Computed values

ZnMgRb2F6 (space group No. 225), on the lattice of Rb2MgCdF6 by TPSSh => calculated band gap 6.58 eV
Cs3H2F (space group No. 164) by PBE0 => calculated band gap 4.50 eV
InPd2AgAu (space group No. 160), on the lattice of AuAgCu2In by OFR2 => calculated band gap 0.00 eV
TaZrHfSe6 (space group No. 156), +0.5% biaxial strain in the (0001) plane by HSE06+D3(BJ) => calculated band gap 0.00 eV
BiMnNa (space group No. 129) by r2SCAN meta-GGA => calculated band gap 1.01 eV
Pt2Zr2Se5Te3 (space group No. 6), +1.6% uniaxial strain along [100] by OFR2 => calculated band gap 0.00 eV
high-temperature hexagonal barium aluminate, -1.2% biaxial strain in the (0001) plane by PBE0 => calculated band gap 6.45 eV; vs lab value: unstrained BaAl2O4 (P63): band gap = 5.8 eV (approximate)
Ga2BN3 (space group No. 44), at 2.5 GPa by DD-RSH-CAM => calculated band gap 4.68 eV